V3Cr13 (space group Pm-3m)
functional: PBE
net magnetic moment μ: 0.00 μB per atom

Na3AuO2 (space group C2/m)
functional: r2SCAN
net magnetic moment μ: 0.00 μB per atom

Na4MnAsCl3 (space group P4/nmm)
functional: PBE
net magnetic moment μ: 0.00 μB per atom

Tl2SnCl6 (space group Fm-3m)
functional: HSEsol
net magnetic moment μ: 0.00 μB per atom

Sr3SnSe4 (space group Cmc21)
functional: r²SCAN+rVV10
net magnetic moment μ: 0.00 μB per atom

Ba2Ca3Cu4HgO10 (space group P4/mmm)
functional: r2SCAN
net magnetic moment μ: 0.00 μB per atom

IrSbTe (space group P213)
functional: PBE
net magnetic moment μ: 0.00 μB per atom

SrB2O4 (space group I-4)
functional: r2SCAN
net magnetic moment μ: 0.00 μB per atom

Ba2Sc2O5 (space group I4122)
functional: r2SCAN
net magnetic moment μ: 0.00 μB per atom

LiErTe2 (space group I41/amd)
functional: r²SCAN+rVV10
remark: 4f moments left out
net magnetic moment μ: 0.00 μB per atom

CsBaAs2P5 (space group P21/m)
functional: r²SCAN+rVV10
net magnetic moment μ: 0.00 μB per atom

CuBr3 (space group P3121)
functional: rev-vdW-DF2
net magnetic moment μ: 0.00 μB per atom

Eu2Ga3Ge (space group P6/mmm)
functional: r2SCAN
net magnetic moment μ: 2.36 μB per atom

UPt2GaSi (space group P4/nmm)
functional: PBEsol
net magnetic moment μ: 0.00 μB per atom

K3Sc5O9 (space group P-3m1)
functional: PBE
net magnetic moment μ: 0.00 μB per atom

Mg2BeP2 (space group I41/acd)
functional: r2SCAN
net magnetic moment μ: 0.00 μB per atom

Au3Zn (space group P4/mbm)
functional: r2SCAN
net magnetic moment μ: 0.00 μB per atom

CsHgCl3 (space group C2/c)
functional: r²SCAN+rVV10
net magnetic moment μ: 0.00 μB per atom

K2NaInP2 (space group Ibam)
functional: HSEsol
net magnetic moment μ: 0.00 μB per atom

pyroxene-type BiGaO3
functional: HSE06
net magnetic moment μ: 0.00 μB per atom

RbLuHfO4 (space group Pbcm)
functional: HSEsol
net magnetic moment μ: 0.00 μB per atom

NaLaSnS4 (space group P4122)
functional: r2SCAN
net magnetic moment μ: 0.00 μB per atom

KMo4O3N3 (space group P-4m2)
functional: PBE
net magnetic moment μ: 0.00 μB per atom

CuCrO4 (space group P6422)
functional: r2SCAN
net magnetic moment μ: 0.00 μB per atom

CsMnCrF6 (space group Imma)
functional: PBE
net magnetic moment μ: 0.00 μB per atom

Rb2KCrO4 (space group P21)
functional: r²SCAN+U
remark: the magnetic order is undecided
net magnetic moment μ: 0.12 μB per atom

Li4MnCu4P (space group P4/n)
functional: r2SCAN
net magnetic moment μ: 0.42 μB per atom

SrBe9O10 (space group P3)
functional: r2SCAN
net magnetic moment μ: 0.00 μB per atom

Ca2AlAsS2 (space group R3m)
functional: r2SCAN
net magnetic moment μ: 0.00 μB per atom

NiPd2Hg (space group P4/mmm)
functional: r2SCAN
net magnetic moment μ: 0.00 μB per atom

ThNb4C4 (space group I4/m)
functional: r2SCAN
net magnetic moment μ: 0.00 μB per atom

NdInTe2 (space group R-3m)
functional: r²SCAN+rVV10
remark: 4f moments left out
net magnetic moment μ: 0.00 μB per atom